Calculated properties

Formula & Space group & Theory & Result \\
\hline
La3Pt3Ga8 & C2/m & r²SCAN & interband contribution to ε$_{2}$ at 3 eV 14; interband contribution to ε$_{2}$ at 5 eV 9.1 \\
Ba$_{3}$Cu$_{2}$Ga$_{3}$ & C2/m & r²SCAN & width of the energy range where the principal components of Re ε differ in sign 0.00 eV; mean imaginary part of the interband dielectric function from 800 to 2500 nm 32 \\
La$_{6}$Au$_{2}$C & P2$_{1}$/c & r²SCAN & formation enthalpy -0.49 eV/atom \\
MgAgInGa & R3m & r²SCAN & unscreened Drude ħω_p 6.23 eV; minimum principal-axis bare plasma energy ħω_p,min 5.20 eV; energy of the lowest-lying plasmon 11.56 eV; plasmonic figure of merit −ε′/ε″ at 633 nm 0.18; solar-weighted absorptance of an optically thick sample 31 %; T$_{vis}$ of a 10 nm film 13 % \\
HfTaNb14 & Cmmm & r²SCAN & real part of the dielectric function at 633 nm -4.3; imaginary permittivity ε″ at 633 nm 15 \\
C$_{15}$H$_{13}$NO & Cc & r2SCAN+rVV10 & occupation n_2p per N atom 3.7; occupied N 2p band centre relative to the VBM -6.30 eV \\
Sc$_{2}$TaRh$_{3}$ & Cmmm & r²SCAN & DOS at E$_{F}$ with SOC 0.74 per eV per atom; cohesion energy calculated with SO coupling 6.04 eV/atom \\
Sr$_{2}$YCu$_{4}$O$_{8}$ & Cmmm & r²SCAN & mean Bader effective charge Q$_{B}$ of Sr 1.63 e; mean Bader effective charge Q$_{B}$ of Y 2.23 e; mean Bader effective charge Q$_{B}$ of Cu 1.11 e; mean Bader effective charge Q$_{B}$ of O -1.24 e \\
FrYbCl$_{3}$ & Pm$\bar{3}$m & r2SCAN+rVV10 & average Bader volume of Fr 42.4 Å^3; average Bader volume of Yb 15.7 Å^3; average Bader volume of Cl 32.6 Å^3 \\
SmNiSi$_{3}$ & Cmmm & r²SCAN & ρλ figure of merit along the worst transport axis 48.2 ×10⁻¹⁶ Ω m² \\
SrCu$_{2}$Zn$_{3}$ & Cmcm & r²SCAN & 11 component of the elastic stiffness tensor in Voigt notation 102 GPa; 12 component of the elastic stiffness tensor in Voigt notation 47.6 GPa; 13 component of the elastic stiffness tensor in Voigt notation 40.5 GPa; 22 component of the elastic stiffness tensor in Voigt notation 115 GPa; 23 component of the elastic stiffness tensor in Voigt notation 67.7 GPa; 33 component of the elastic stiffness tensor in Voigt notation 120 GPa \\
EuMgRuH$_{6}$ & F$\bar{4}$3m & r²SCAN & E above hull 39 meV/atom; E$_{coh}$ 3.19 eV/atom; theoretical density 5.32 g/cm^3 \\
CsMgCrCl6 & P312 & r2SCAN+U+rVV10 & m$_{h}$* (ab plane) 8.1 m_e; hole effective mass along the c axis 27 m_e \\
Ca$_{2}$Ni$_{2}$Ag & Immm & r²SCAN & reflectivity at 450 nm 51 %; reflectivity at 550 nm 53 %; reflectivity at 633 nm 51 %; reflectivity at 650 nm 51 % \\
NaCm(CO$_{3}$)$_{2}$ & Pmc2$_{1}$ & r²SCAN & a-axis hole mass m$_{h}$,a 4.1 m_e; hole effective mass along the b axis 13 m_e \\
Rb$_{2}$PbCeSe$_{4}$ & P2/m & r2SCAN+rVV10 & EFG V$_{zz}$ (Pb) 3.78 ×10²¹ V/m²; electric field gradient asymmetry η at the lead nucleus 0.16 \\
AgZnGa$_{5}$ & C2/c & r²SCAN & theoretical band gap 0.00 eV \\
MnCu$_{3}$ & I4/mmm & r²SCAN & NN Cu–Cu separation 2.57 Å; minimum Mn–Cu interatomic distance 2.57 Å \\
MnAl$_{2}$AsO$_{8}$ & Cmmm & HSE06 & theoretical band gap 0.11 eV \\
C16H12BrFO2S & P-1 & HSE06 & theoretical smallest direct band-gap energy E$_{g}$,dir 4.49 eV; theoretical E$_{gap}$ with SO coupling 4.41 eV \\
Sc$_{2}$ZrAl$_{6}$ & P6/mmm & r²SCAN & scandium 3d density of states at the Fermi energy per eV per scandium atom 0.54; zirconium 4d density of states at the Fermi energy per eV per zirconium atom 0.60; aluminum 3p density of states at the Fermi energy per eV per aluminum atom 0.14 \\
ZnGa4Sn & P6/mmm & r²SCAN & magnitude of the Ga quadrupole coupling constant 22.6 MHz; highest zero-field quadrupole resonance frequency of the Ga nuclei 11.3 MHz; EFG V$_{zz}$ (Sn) 5.29 ×10²¹ V/m²; electric field gradient asymmetry η at the tin nucleus 0.00 \\
Ti$_{5}$Ta$_{5}$Si$_{6}$ & Amm2 & r²SCAN & 400–700 nm absorption cross section per volume of a sphere in water in the small-particle limit 13 μm²/μm³; 700–1350 nm absorption cross section per volume of a sphere in water in the small-particle limit 4.9 μm²/μm³ \\
Ca8Ag2Si & Cm & r²SCAN & μ_0M_s 0.013 T; spin polarization at the Fermi level 45 % \\